DFT results

Within DFT (r2SCAN), Ag (P6/mmm) is found to have a ΔE_f of 0.07 eV atom⁻¹.
BaAuP (P213) was studied in r2SCAN+rVV10, where its ΔE(VB1–VB2) equals 0.00 eV.